Calculated properties

| Crystal | Symmetry | System | Functional | Calculated band-gap energy (Eg) in the PV cell [eV] | measured |
|---|---|---|---|---|---|
| chalcopyrite CdSnP₂ | - | - | HSE06, with r2SCAN's spin-orbit correction | 1.16 | band gap = 1.17 eV (chalcopyrite, direct, lowest interband transition A) |
| SrCaMgP₂ | Cmc2₁ | - | HSE06, with r2SCAN's spin-orbit correction | 1.82 | - |
| Hg₂BeTe₃ | Cmc2₁ | - | HSE06, with r2SCAN's spin-orbit correction | 0.91 | - |
| ordered AgIn₀.₅Ga₀.₅TeSe | C2 | - | HSE06, with r2SCAN's spin-orbit correction | 1.01 | - |
| In₂TeS₂ | Cc | light: lamp, lifetime: 1, gap: HSE06, bands: semilocal | HSE06, with r2SCAN's spin-orbit correction | 0.98 | - |
| LaSb₃Te₆ | P2₁/m | - | HSE06, with r2SCAN's spin-orbit correction | 0.66 | - |
| YGaTe₃ | Cmc2₁ | - | HSE06, with r2SCAN's spin-orbit correction | 0.83 | - |
| chalcopyrite CdSiAs₂ | - | - | HSE06, with r2SCAN's spin-orbit correction | 1.39 | band gap = 1.55 eV (chalcopyrite, 298 K, direct) |